α-Al2O3 (R-3c), hafnium-lanthanum pair (Hf_Al–La_Al), charge 0, spin 1/2, about C3 symmetry, nucleus: O with 4 Al at 1.85 to 1.99 Å, 3.49 Å from the atom with the most spin, mean of 3 alike
functional: HSE
isotropic ¹⁷O HFCC: -1.54 MHz
A_dip(¹⁷O) (A∥ = A_iso + 2A_dip): -0.35 MHz
e²qQ/h for ¹⁷O: 2.27 MHz
electric field gradient asymmetry parameter: 0.47
atomic spin population (Voronoi partitioning): 0.005 electrons
local p-channel spin population (PAW-sphere projection): 0.001 electrons

monoclinic HfO2 (P2_1/c), rhodium substituting for hafnium, charge 0, spin 1/2, about C1 symmetry, nucleus: O with 1 Rh at 2.09 Å and 3 Hf at 2.17 to 2.27 Å, 2.09 Å from the atom with the most spin
functional: r2SCAN on HSE06 geometries
remark: in a test radical the isotropic part was over 25% off the all-electron value
isotropic ¹⁷O HFCC: -16.0 MHz
A_dip(¹⁷O) (A∥ = A_iso + 2A_dip): -8.86 MHz